[r²SCAN] Ru(10-14) GB: GB energy = 1.83 J/m^2, grain boundary excess volume = 0.202 Å, RA product = 0.5944 fΩ m²